Calculated properties

With ωB97M-V/SMD//B3LYP-D4 with no outer waters, we obtain for the [TaO(C$_{6}$H$_{8}$N$_{3}$O$_{2}$)(OH)$_{2}$] species in an aqueous medium (distorted octahedral, singlet, ligand bound by 1 amine N, 1 carboxyl O and 1 ring N, protonated at ring N; ligand, in any protonation state: L-histidinate) a Ta charge in Knizia's intrinsic atomic orbital scheme of 1.85 e, an intrinsic atomic orbital charge on the L-histidinate ligand of -0.22 e, an IAO atomic charge of the oxido ligand of -0.80 e, an IAO group charge averaged over the hydroxide ligands of -0.42 e and a charge of the most positive hydrogen atom in the intrinsic atomic orbital basis of 0.408 e.